compound  space group  functional  remark  maximum zone-center phonon frequency (no LO-TO splitting) [1/cm]
CdInAlO4  R3m  SevenNet-0+D3(BJ) (machine-learned potential)  without LO-TO splitting  634
Be3ZnO4  Amm2  PBE  without LO-TO splitting  885
ordered Sc0.6Ga0.4N  No. 12  PET-OMat-S (machine-learned potential)  without LO-TO splitting  602
ordered GeS0.4Te0.6  No. 8  PET-MAD-S 1.6 (machine-learned potential)  without LO-TO splitting  273
PdNiGeSi  No. 31  PET-OMat-S (machine-learned potential)  without LO-TO splitting  327
Bi3Sb  No. 8  PET-OMAD-S (machine-learned potential)  without LO-TO splitting  121
Ni2Ag3  No. 12  PET-OMat-S (machine-learned potential)  without LO-TO splitting  236
VCoCu  No. 107  MACE-MPA-0 (machine-learned potential)  without LO-TO splitting  252
HfTiGe2Si2  No. 5  PET-OMat-S (machine-learned potential)  without LO-TO splitting  345
Ge3C  No. 156  PBEsol  without LO-TO splitting  614
Cd2Zn3S3Se2  R3m  LDA  without LO-TO splitting  339
CoAuSb4  No. 10  SevenNet-0 (machine-learned potential)  without LO-TO splitting  203
Ga5PAs2Sb2  No. 160  PBEsol  without LO-TO splitting  342
GaAlTeO6  No. 113  SevenNet-l3i5 (machine-learned potential)  without LO-TO splitting  757
TiPdSi2  No. 31  PBE  without LO-TO splitting  376
HfZr2CN2  No. 164  PET-OMat-S (machine-learned potential)  without LO-TO splitting  589